Formula; Case; Theory; Remark; Result
wurtzite Ga0.75Sc0.25N with La on 2.08% of the cation sites; stress-free, one quasi-random Ga35Sc12LaN48 cell; r2SCAN+rVV10; -; "unit-cell volume per cation site 24.32 Å³; c/a ratio 1.588; average internal cell parameter u, in units of c 0.3839"
NaCl-type GaN with Sc substituting 8.33% of the cations; zero stress, one Ga44Sc4N48 special quasirandom structure (SQS); r2SCAN+rVV10; -; unit-cell volume per cation site 19.01 Å³
(Mg, Ta) co-doped layered hexagonal AlN with 25% Mg and 12.5% Ta on the cation sites, layers held flat; lattice-matched in plane to wurtzite (0001), biaxially strained by +2%, one SQS supercell (Al30Mg12Ta6N48); r2SCAN+rVV10; -; "unit-cell volume per cation site 20.39 Å³; c/a ratio 1.332; half the trace of the in-plane stress tensor (tensile positive) -15.8 GPa"
P42/nmc-phase Hf0.5Zr0.5O2 with 6.25% La and 3.12% Si cation substitution, compensated by vacancies on 1.56% of the O sites; zero stress, one Zr15Hf14La2SiO63 special quasirandom structure (SQS); r2SCAN+rVV10; -; unit-cell volume per cation site 33.78 Å³
polar orthorhombic (Pca21) Hf0.5Zr0.5O2 with Si on 6.25% of the cation sites; (111) film at 0% biaxial strain, one quasi-random Hf15Zr15Si2O64 cell, uniform polarization reversal with the polar and spacer layers swapping roles; r2SCAN+rVV10; another path to the same state is lower; "transition-state volume per cation 34.56 Å³; calculated E_gap (at the transition state) 4.97 eV"
antipolar orthorhombic (Pbca) ZrO2 with Nd on 12.5% of the cation sites and compensating vacancies on 3.12% of the O sites; stress-free, one quasi-random Zr28Nd4O62 cell; r2SCAN+rVV10; -; unit-cell volume per cation site 34.80 Å³
polar orthorhombic (Pca21) Hf0.5Zr0.5O2; +3% biaxially strained (001) film, disorder represented by a single Hf16Zr16O64 SQS, concerted polarization flip, polar and spacer layers exchanging roles; r2SCAN+rVV10; -; "transition-state volume per cation 35.13 Å³; calculated E_gap (at the transition state) 4.62 eV"
cubic rocksalt (B1) AlN doped with silicon on 6.25% of the cation sites, charge-balanced by vacancies on 2.08% of the cation sites; zero stress, one Al44Si3N48 special quasirandom structure (SQS); r2SCAN+rVV10; -; unit-cell volume per cation site 16.29 Å³
antipolar Pbca phase of Hf0.5Zr0.5O2 with 6.25% Ce substitution on the cation sublattice; on a (111) polar-phase template at +2% epitaxial strain, in its own energetically favored orientation, one Hf15Zr15Ce2O64 quasirandom configuration; r2SCAN+rVV10; -; "unit-cell volume per cation site 34.59 Å³; half the trace of the in-plane stress tensor (tensile positive) 7.7 GPa"
gadolinium-doped wurtzite Ga0.75Sc0.25N (8.33% of cation sites); zero stress, one Ga32Sc12Gd4N48 special quasirandom structure (SQS); r2SCAN+rVV10; -; "unit-cell volume per cation site 25.02 Å³; c/a ratio 1.566; average internal cell parameter u, in units of c 0.3882"
Pca2₁ HfO2 with 6.25% Al on cation sites and 3.12% F on anion sites; zero stress, one Hf30Al2O62F2 SQS supercell, coherent switching path through the t-phase; r2SCAN+rVV10; the tetragonal structure is distorted; "transition-state volume per cation 33.19 Å³; calculated E_gap (at the transition state) 5.13 eV"
substoichiometric antipolar Pbca HfO2 missing 3.12% of its oxygen atoms, with the vacancies uncompensated; in its most stable orientation for a coherent match to the (111) plane of the polar polymorph under -2% biaxial strain, Hf32O62 supercell; r2SCAN+rVV10; -; "unit-cell volume per cation site 32.01 Å³; half the trace of the in-plane stress tensor (tensile positive) -8.2 GPa"